PET-OMat-S (machine-learned potential) predicts that monoclinic Ga<sub>5</sub>InP<sub>4</sub>As<sub>2</sub> in No. 8 (remark: without LO-TO splitting) has a highest phonon wavenumber at q = 0 (without LO–TO splitting) of 354 1/cm.
r2SCAN+D3(BJ)-ATM gives monoclinic Mg<sub>5</sub>ZnO<sub>6</sub> in No. 8 (remark: doubtful: it includes the strain energy of another functional's geometry) a formation enthalpy of -2.72 eV/atom.
MS2 gives orthorhombic CuAlAsBr in No. 24 a computed min. direct gap of 1.537 eV.
DFT (PBE) predicts that ScAlGa2N4 in R3m has a softest optical mode frequency at q = 0 (negative if unstable) of 110.6 1/cm, a relative permittivity ε<sub>r</sub> (electronic contribution, averaged over directions) of 8.280 and an orientationally averaged refractive index in the long-wavelength limit of 2.877.